Computed values

Al(N(CH3)2)2F* → Al(N(CH3)2)2* + F* on the Al-terminated Al3Ta(110) surface; RPBE//rev-vdW-DF2; activation barrier from the adsorbed reactant 0.70 eV; energy of the transition state relative to the gas-phase reactant -0.96 eV
InGaZnO4 (amorphous, quench rate = 270 K/ps), O atom (neighbours Zn at 1.85 Å (which has 4 O), Zn at 1.92 Å (4 O), In at 2.08 Å (6 O)), melt-quench model no. 2, without defects, 1 eV smearing, energy calibration from the experimental ZnO peak position; r2SCAN with a full core hole (remark: not checked against measurements; a learned potential made the glass); peak cross-section of the O K-edge absorption (1st of 4 peaks) 0.92 Mb; peak cross-section of the O K-edge absorption (2nd of 4 peaks) 0.75 Mb; peak cross-section of the O K-edge absorption (3rd of 4 peaks) 0.48 Mb; peak cross-section of the O K-edge absorption (4th of 4 peaks) 0.51 Mb
*SiH2Cl2 → *SiHCl2 + *H over Ru(0001); harmonic transition-state theory on rev-vdW-DF2 (remark: this method missed its lab check on barriers; it probably has a faster way to split; no saddle, as the path falls straight to the products; a reactant or product has no intact minimum); log10 of the backward rate constant in s⁻¹ (300 °C, per site at unit coverages) -10.3
product complex of the gas-phase ligand exchange Rh(CH2CHCH2)(CO)2 + SiH3N(CH3)2 → Rh(N(CH3)2)(CO)2 + SiH3CH2CHCH2, calculated as a singlet; ωB97X-D3(BJ); Si-C distance (bond that the reaction forms) 1.91 Å; Si-C Mayer bond order (bond that the reaction forms) 0.97
monoclinic hafnium oxide (P21/c), H_i-W_Hf, lowest-energy structure taken separately for each charge; DD-r2SCAN (remark: not checked against measurements); relaxation volume (charge +1, Fermi level at the valence band top) -1.9 Å³; relaxation volume (charge +1, Fermi level at the conduction band bottom) -0.7 Å³
unsupported 6-cation-layer Hf0.5Zr0.5O2 (010) slab cleaved from the monoclinic P21/c phase, Hf and Zr ordered in alternating planes, 2 × (O → NH) per face per 27 Å² surface cell; one-shot HSE06 on r2SCAN+rVV10 orbitals and geometries (remark: this method missed its lab check; sensitive to the arrangement of H; the k-mesh can miss a band edge); ionisation energy (from the bulk band edge, mean of both faces) 6.57 eV
beta-silicon nitride, P_Si-P_Si, lowest-energy structure taken separately for each charge; HSE06 (remark: not checked against measurements); change in formation energy at a hydrostatic volume change of -1.5% (charge 0) -43 meV; change in formation energy at a hydrostatic volume change of +1.5% (charge 0) 30 meV; change in formation energy at -2% biaxial strain in the (001) plane (charge 0) 124 meV; change in formation energy at +2% biaxial strain in the (001) plane (charge 0) -226 meV; change in formation energy at -1% strain under uniaxial stress along [100] in the most favourable orientation (charge 0) -17 meV; change in formation energy at +1% strain under uniaxial stress along [100] in the most favourable orientation (charge 0) -45 meV
O adatom on clean Cu(110), at an adsorbate coverage of 0.93 per square nanometre; RPBE; shortest bond from adsorbate O to surface Cu 2.07 Å
B4 zinc oxide, H_i-Sn_Zn, Cs geometry, charge q = +1; HSE06 at r2SCAN's lattice; bond length H-O (at the defect) 0.970 Å; distance H···O (to the nearest acceptor that the defect's H faces) 2.079 Å
Y-doped polar orthorhombic ZrO2 (Pca2₁) with Y on 6.25% of cation sites and charge-compensating vacancies on 1.56% of O sites, -3% biaxial strain relative to the polar phase's (001) plane, lowest-energy orientation for this phase, one Zr30Y2O63 SQS cell; r²SCAN (remark: not checked against measurements); shortest edge of the pseudocubic cell 4.935 Å; middle edge of the pseudocubic cell 5.137 Å; longest edge of the pseudocubic cell 5.358 Å
germanium-I, C_i, μ_tot(q = +1) = 1 μB, μ_tot(q = 0) = 0 μB; HSE06 (remark: the spin is unsure; such values missed their lab check); relaxation energy (charge +1, from the geometry of charge 0) 0.26 eV; Huang Rhys factor (charge +1, from the geometry of charge 0) 13; effective phonon energy (charge +1, along the +1/0 configuration coordinate) 20 meV; relaxation energy (charge 0, from the geometry of charge +1) 0.13 eV; Huang Rhys factor (charge 0, from the geometry of charge +1) 9.2; effective phonon energy (charge 0, along the +1/0 configuration coordinate) 14 meV
amorphous mixed oxide of indium, gallium and zinc in the atomic proportions 2:1:1, O atom (bonded to 2 In and 2 Zn; 3.00 Å from the defect) at interstitial H (charge -1; as a hydroxyl; nearest metals Zn at 2.1 Å, Zn at 2.3 Å, Ga at 2.3 Å, In at 2.7 Å and In at 3.0 Å); LAK on r2SCAN geometries (remark: such values missed their lab check; a learned potential made the glass; it may ionize in a larger cell; metals trap two of the electrons, and in HSE06 such forms are almost never as stable as charge +1); quadrupole coupling C_Q of ¹⁷O -2.47 MHz
AlOF in the amorphous phase, reaction Al(Me2amd)2* + F* → Al vacancy + AlF(Me2amd)2(g) (Me2amd = N,N'-dimethylacetamidinate) at a top Al atom (originally bonded to 4 F and 2 O), 1.39 nm² cell of a rebuilt version of the surface; rev-vdW-DF2//r2SCAN+rVV10 (remark: not checked against measurements; a state may be metastable; one site of one small amorphous model); desorption energy of the etch product 3.72 eV
gas-phase dissociative ionization e⁻ + SnMe2Br2 → SnMeBr2⁺ + CH3 + 2 e⁻; r2SCAN-D4//ωB97X-D3(BJ) (remark: not checked against measurements); thermochemical threshold energy at 0 K 10.19 eV
low quartz (silica), Cu_i, charge 0, spin 1/2, about C2 symmetry, nucleus: O with 2 Si at 1.60 to 1.71 Å, 2.5 Å from the atom with the most spin, mean of 2 alike; PBEsol on HSE06 geometries (remark: this charge is never the stable one); isotropic ¹⁷O hyperfine coupling a -104 MHz; axial ¹⁷O hyperfine coupling b (A∥ = a + 2b) -23.1 MHz; quadrupole coupling eQVzz/h of ¹⁷O -4.32 MHz; net spin on the atom (in its Voronoi cell) 0.150 electrons
Re lattice-matched in-plane to an Cu(110) substrate, 1 monolayer; r2SCAN+rVV10; work function 5.11 eV; shortest distance from the first layer to substrate Cu 2.56 Å; Bader charge per atom of the first layer 0.02 e; magnitude of the top layer's Hirshfeld spin moment per atom 0.73 μB; top layer's d-band centre relative to the Fermi level -0.99 eV
alpha-gallium oxide, Pd_Ga; DD-RSH-CAM (remark: less sure for a partly filled d or f shell; the host's gap may be too wide); transition level above valence band (+1/0) 3.26 eV; transition level below conduction band (+1/0) 2.65 eV; transition level above valence band (0/-1) 3.60 eV; transition level below conduction band (0/-1) 2.31 eV
nitrogen at the Σ3 (111) coherent twin boundary with a [1-10] tilt axis in fcc rhodium, interstitial solute, areal density 3.2 nm⁻²; PBEsol + Landauer transport (remark: the same calculation in r2SCAN missed its lab check on pure metals' clean boundaries; the solute hardly binds there; the solute's site lies off the boundary plane; may not be converged); specific resistance added to the clean boundary's 0.118 fΩ m²; specific resistance 0.196 fΩ m²; mean electron reflection probability 30.1 %; Landauer conductance per area 1.538 ×10¹⁵ S/m²
zinc-blende Ge0.5Si0.5, Sr_Ge; DD-RSH-CAM (remark: a further charge may be stable); highest stable charge 0.00 e
cleavage of chlorine from surface-bound SiClCH3, with SiCH3 and Cl both staying adsorbed, on tetragonal MoSi2(112) terminated by silicon; RPBE//rev-vdW-DF2 (remark: not checked against measurements; the surface itself rearranges); reaction energy (each species adsorbed separately) -0.40 eV
gas-phase dissociative ionization e⁻ + Ta(O)Me → TaMe⁺ + O + 2 e⁻; ωB97M-V//ωB97X-D3(BJ) (remark: not checked against measurements; spin-contaminated); thermochemical threshold energy at 0 K 14.81 eV
Ta2AlC MAX phase, Fuchs–Sondheimer p = 0, no grain-boundary scattering, averaged over orientations; RPBE + a Boltzmann size-effect model (remark: not checked against measurements; its bulk resistivity comes from a calculation that missed its lab check); thin-film resistivity at 295 K (5 nm thick) 47.7 μΩ cm; thin-film resistivity at 295 K (10 nm thick) 36.3 μΩ cm; thin-film resistivity at 295 K (20 nm thick) 30.2 μΩ cm; thin-film resistivity at 295 K (50 nm thick) 26.7 μΩ cm
glassy Al3O3N, one He atom, guest stationary in the most stable position of one cell, its centre 2.18 Å from the nearest atom of the empty glass, nearest guest–host pair He–Al at 2.20 Å; r2SCAN+rVV10 (remark: a learned potential made the glass); harmonic wavenumber of the guest with the glass held still (highest mode) 440 cm-1; harmonic wavenumber of the guest with the glass held still (2nd highest mode) 360 cm-1; harmonic wavenumber of the guest with the glass held still (3rd highest mode) 200 cm-1
gas-phase reaction SiH2(NEt2)2 → SiH(NEt2)2 + H; a collision-limit estimate on r2SCAN-D4//PBE0-D3(BJ) (remark: not checked against measurements); log10 of an upper bound on the high-pressure rate constant in s⁻¹ (200 °C) -23.6; log10 of an upper bound on the high-pressure rate constant in s⁻¹ (300 °C) -16.6; log10 of an upper bound on the high-pressure rate constant in s⁻¹ (400 °C) -11.6